## monoclinic HfO2 (P21/c, No. 14), Ca_Hf-Ti_Hf complex
DFT (r2SCAN) results
remark: the host may rearrange around Ca_Hf–Ti_Hf(0)
metastable acceptor ionization energy (0/1-): 0.54 eV

## BaGa2O7B2(01-12) surface (R32, No. 155), top layer O (out of OB), then B (out of OB) and O, from the bulk band edges
DFT (r2SCAN) results
electron affinity: 3.41 eV

## AlMnSi(101) surface (I4mm, No. 107), top layer Si, then Mn, from the bulk band edges
DFT (r2SCAN) results
IP: 5.00 eV

## bulk 2H-WS2, N diffusing interstitially, q = -1
hybrid DFT (HSE06) results
remark: this method missed its lab check
activation energy for migration in the (0 0 1) plane: 2.77 eV

## PbTi<sub>2</sub>O<sub>6</sub> (C2/m, no. 12), substitutional Tb on the Pb site, in equilibrium with the competing phases the host would decompose into
r2SCAN with HSE06 band edges results
remark: further charges may be stable
formation energy for EF in the middle of the band gap: 0.59 eV

## Mg3BN3 (P4/mmm, No. 123), S_N, Wyckoff position 1c at (0.5, 0.5, 0), growth conditions giving the defect its lowest formation energy
r2SCAN with HSE06 band edges results
remark: further charges may be stable
formation energy E_f of the defect with charge +1 for a Fermi level at the top of the valence band: 0.21 eV

## ABW-type AlRbSiO4, Si_Al, Δμ at the growth limit of lowest defect ΔHf
r2SCAN with HSE06 band edges results
remark: further charges may be stable
formation energy for EF in the middle of the band gap: -1.32 eV

## ordered Ga0.75Al0.25P (I-42m, No. 121), Si_Al, Δμ at the growth limit of lowest defect ΔHf
r2SCAN with HSE06 band edges results
formation energy E_f of the defect with charge +1 for a Fermi level at the top of the valence band: -1.02 eV
formation energy E_f of the defect with charge 0 for a Fermi level at the top of the valence band: 1.22 eV
formation energy E_f of the defect with charge -1 for a Fermi level at the top of the valence band: 3.86 eV